Compound	Case	Theory	Remark	ΔE_diss(0 K) [eV]
gas-phase dissociation MoO2Cl(OiPr)⁺ → MoO2(OiPr) + Cl⁺	-	ωB97M-V//ωB97X-D3(BJ)	not checked against measurements; the ion is at best metastable	6.98
gas-phase dissociation RhCp(C2Me2)⁺ → RhCp + MeC≡CMe⁺	C2Me2: 2-butyne	ωB97M-V//ωB97X-D3(BJ)	not checked against measurements	4.60
gas-phase dissociation Mo(MeCp)(CO)2(NO)⁺ → Mo(CO)2(NO)⁺ + MeCp	-	ωB97M-V//ωB97X-D3(BJ)	not checked against measurements; the double hybrid and the other functionals disagree	4.36
fragmentation of gaseous WF3Cl⁺ to WF2Cl⁺ and a neutral F atom	-	ωB97M-V//ωB97X-D3(BJ)	not checked against measurements; a ground state's spin is unsure	4.97